Crystal, Symmetry, System, Theory, Remark, Result
gaseous Zn(GeH3)Cl⁻, -, "doublet, anion of: chloro(germyl)zinc", ωB97X-D3(BJ), -, zero-point energy 0.617 eV; lowest harmonic wavenumber 33 cm-1; highest harmonic wavenumber 2020 cm-1
"wz-AlN:Zn,Si with 16.7% Zn and 16.7% Si as percentages of all cation sites", -, "(0001)-oriented film at -3% biaxial strain, single Al₃₂Zn₈Si₈N₄₈ special quasirandom structure", LDA, not checked against measurements, longitudinal sound speed along c at open circuit 10.82 km/s
NiSi₂, Fm-3m, "freestanding NW (wire axis ∥ [110], D = 1.97 nm), 89 atoms/cell, cell formula Ni₃₀Si₅₉", r2SCAN, -, mean change in bond length on relaxing from the ideal cut -0.9 %; largest distance between nuclei across the wire 19.0 Å
"monoclinic P21/c HfO₂ with 6.25% Al substitution on the cation sublattice and, on the O sublattice, 1.56% charge-compensating plus 3.12% uncompensated vacancies", -, "relaxed lattice parameters and positions (zero stress), one Hf₃₀Al₂O₆₁ SQS, no configurational averaging", r2SCAN, not checked against measurements, theoretical band gap (counting any defect levels) 1.4 eV
hcp Ru(0001) / 1 atomic plane of bcc Mo(110) / hcp Ru(0001) junction, -, "layers named in order from the bottom, domain matching 15:14:15 in surface cells, strain within 1.8%, close-packed rows offset in azimuth by 11° then 11° relative to the preceding layer", r2SCAN, this method missed its lab check; an idealized interface; a layer is distorted or partly rebuilt, work of adhesion (between the Mo and the upper Ru) 5.58 J/m²
theta-Al₂O₃, -, "nitrogen substituting for oxygen, charge +2, spin 1/2, on the O site with 3 Al at a mean 1.83 Å, about C1 symmetry, nucleus: O with 3 Al at 1.73 to 1.87 Å, 2.7 Å from the atom with the most spin", HSE06, -, isotropic ¹⁷O hyperfine coupling a -7.09 MHz; axial ¹⁷O hyperfine coupling b (A∥ = a + 2b) -4.22 MHz; quadrupole coupling eQVzz/h of ¹⁷O 3.74 MHz; field-gradient asymmetry η 0.21; net spin on the atom (in its Voronoi cell) 0.022 electrons; net s spin on the atom (in its PAW sphere) 0.001 electrons
gas-phase dissociative electron attachment e⁻ + NMe2Pr → (CH3)2NCHCH2CH3⁻ + H, -, "parent molecule: N,N-dimethylpropylamine", B2GP-PLYP-D3(BJ)//ωB97X-D3(BJ), not checked against measurements, thermochemical threshold energy at 0 K 4.10 eV
a-InGaZnO (In:Ga:Zn = 1:4:1), -, "Ga atom (bonded to 4 O at 1.83 to 1.95 Å), non-defective cell, melt-quench realization 2", r²SCAN with semicore states, "such values missed their lab check; a learned potential made the glass; the sign means little, as η is near 1", quadrupole coupling C_Q of ⁷¹Ga 18.4 MHz